r²SCAN run on NaCl-type InTe finished: density = 6.66 g/cm^3, energy relative to competing phases = 90 meV/atom, cohesive energy = 2.72 eV per atom, electronic density of states at the Fermi level N(EF) = 0.46 per eV per atom [lab value: InTe (tetragonal, I4/mcm): density 6.29 g/cm³]
r2SCAN+rVV10 run on Ba2Pb5Te2 in P4/nmm finished: density = 7.85 g/cm^3, energy relative to competing phases = 74 meV/atom, cohesive energy = 3.62 eV per atom, electronic density of states at the Fermi level N(EF) = 0.35 per eV per atom
r²SCAN run on HfTa7Ge8As7Se in Pm finished: density = 10.60 g/cm^3, energy relative to competing phases = 55 meV/atom, cohesive energy = 5.27 eV per atom, electronic density of states at the Fermi level N(EF) = 0.23 per eV per atom
GGA-PBEsol run on Sr7Zr4Nb4O24 in R3 finished: density = 5.46 g/cm^3, energy relative to competing phases = 23 meV/atom, electronic density of states at the Fermi level N(EF) = 0.21 per eV per atom
r²SCAN run on CoAsTe in P213 finished: density = 8.08 g/cm^3, energy relative to competing phases = 33 meV/atom, cohesive energy = 3.48 eV per atom
GGA-PBEsol run on Zr4InB7 in P-3m1 finished: density = 6.61 g/cm^3, electronic density of states at the Fermi level N(EF) = 0.30 per eV per atom
r²SCAN run on Rb3Bi2SbF12 in Pna21 finished: density = 5.60 g/cm^3, energy relative to competing phases = 27 meV/atom, cohesive energy = 3.85 eV per atom
r²SCAN run on zircon-type ScAsO4 in I41/amd finished: density = 4.41 g/cm^3, energy relative to competing phases = -117 meV/atom, cohesive energy = 5.51 eV per atom
r²SCAN run on LuMo5ReSe2S6 in P1 finished: density = 6.90 g/cm^3, energy relative to competing phases = 2 meV/atom, cohesive energy = 5.17 eV per atom
r²SCAN run on Ti2VN3 in P-3m1 finished: density = 5.59 g/cm^3, energy relative to competing phases = 28 meV/atom, cohesive energy = 6.45 eV per atom, electronic density of states at the Fermi level N(EF) = 0.41 per eV per atom
HSE run on TiSi39C40 in Pm finished: density = 3.26 g/cm^3, energy relative to competing phases = 30 meV/atom
HSE run on Pb2FeOsO6 in Imma finished: density = 9.20 g/cm^3, energy relative to competing phases = 119 meV/atom
r²SCAN run on ordered Ga0.25Al0.75As in P-43m finished: density = 4.09 g/cm^3, energy relative to competing phases = 3 meV/atom, cohesive energy = 3.72 eV per atom
r2SCAN+rVV10 run on Ag3VTe4 in P-43m finished: density = 5.83 g/cm^3, energy relative to competing phases = 105 meV/atom, cohesive energy = 3.20 eV per atom
r²SCAN run on Li3AgAu2Te3 in C2/m finished: density = 6.42 g/cm^3, energy relative to competing phases = 85 meV/atom, cohesive energy = 2.92 eV per atom
r²SCAN run on Sc4Hf3O12 in P-1 finished: density = 6.83 g/cm^3, energy relative to competing phases = 15 meV/atom, cohesive energy = 7.46 eV per atom
r2SCAN+rVV10 run on Na8CdPdSc4O12 in P-1 finished: density = 4.01 g/cm^3, energy relative to competing phases = 31 meV/atom, cohesive energy = 4.96 eV per atom
r2SCAN+rVV10 run on Tl3CuIn4Se8 in P21 finished: density = 6.61 g/cm^3, cohesive energy = 3.29 eV per atom
r²SCAN run on Ba3FeMo2O9 in P4/mmm finished: density = 6.76 g/cm^3, energy relative to competing phases = 34 meV/atom, cohesive energy = 5.75 eV per atom, electronic density of states at the Fermi level N(EF) = 0.19 per eV per atom
r²SCAN run on Rb2GaAlSn4 in C2 finished: density = 5.02 g/cm^3, energy relative to competing phases = 70 meV/atom, cohesive energy = 2.79 eV per atom
r²SCAN run on Hf3W2Si3B in P63/mcm finished: density = 12.23 g/cm^3, energy relative to competing phases = 53 meV/atom, cohesive energy = 6.81 eV per atom, electronic density of states at the Fermi level N(EF) = 0.39 per eV per atom
r²SCAN run on ScCu3Ga2 in P63/mmc finished: density = 7.20 g/cm^3, energy relative to competing phases = 35 meV/atom, cohesive energy = 3.88 eV per atom, electronic density of states at the Fermi level N(EF) = 0.30 per eV per atom
r²SCAN run on Sc2GaS4 in C2/m finished: density = 3.02 g/cm^3
r²SCAN run on Zn2SiAs3 in Imm2 finished: density = 4.93 g/cm^3, energy relative to competing phases = 54 meV/atom, cohesive energy = 2.91 eV per atom, electronic density of states at the Fermi level N(EF) = 0.19 per eV per atom